## HfSnS3Se (P-1), Br substituting for Se, 1 in 4
HSE06+D3(BJ) results
computed widest band gap in the vicinity of the Fermi level: 1.376 eV
computed energy gap between occupied and unoccupied states: 0.000 eV

## RbMg4Bi3 (No. 123), Ba_Rb center, substituted fraction x = 1/4
HSE06 results
computed widest band gap in the vicinity of the Fermi level: 0.693 eV
computed energy gap between occupied and unoccupied states: 0.000 eV

## Hf2Sn2S7Se (No. 156), neutral V_Hf center (site 1 of 2), calculated in a cell of 36 atoms
rev-vdW-DF2 results
computed widest band gap in the vicinity of the Fermi level: 0.547 eV
computed energy gap between occupied and unoccupied states: 0.547 eV

## Ba4P2S (I41/amd)
M08-HX results
computed widest band gap in the vicinity of the Fermi level: 2.874 eV
computed energy gap between occupied and unoccupied states: 2.874 eV

## Ca6Sn2NF (No. 225)
HSEsol results
computed widest band gap in the vicinity of the Fermi level: 0.590 eV
computed energy gap between occupied and unoccupied states: 0.590 eV

## Ba2CN2BrI (No. 8)
HSEsol results
computed widest band gap in the vicinity of the Fermi level: 4.797 eV
computed energy gap between occupied and unoccupied states: 4.797 eV

## 21R-SiC
r2SCAN0 results
computed widest band gap in the vicinity of the Fermi level: 3.716 eV
computed energy gap between occupied and unoccupied states: 3.716 eV
measured: band gap = 2.86 eV (21R, 4.2 K, indirect, exciton gap (exciton binding energy not added))

## beta-SeO2
GW (G₀W₀@r2SCAN) results
computed widest band gap in the vicinity of the Fermi level: 5.670 eV
computed energy gap between occupied and unoccupied states: 5.670 eV

## MgCdZn2Te4 (No. 6), As_Te center (next to 1 Cd, 2 Mg and 1 Zn), 25% As doping
r²SCAN results
computed widest band gap in the vicinity of the Fermi level: 1.577 eV
computed energy gap between occupied and unoccupied states: 0.000 eV

## BiGaO3 (No. 62)
DD-PBE0+SOC results
computed widest band gap in the vicinity of the Fermi level: 3.367 eV
computed energy gap between occupied and unoccupied states: 3.367 eV

## MgScInS4 (No. 74), Cl_S center (next to 1 In, 1 Mg and 2 Sc), substituted fraction x = 1/16
HSE06 results
computed widest band gap in the vicinity of the Fermi level: 1.615 eV
computed energy gap between occupied and unoccupied states: 0.000 eV

## Cu2ZnGeTe4 (No. 82), Co_Zn center, substituted fraction x = 1/4
TPSSh results
computed widest band gap in the vicinity of the Fermi level: 0.339 eV
computed energy gap between occupied and unoccupied states: 0.339 eV
total spin magnetic moment of the cell: 3 Bohr magnetons
largest atomic spin magnetic moment: 2.248 Bohr magnetons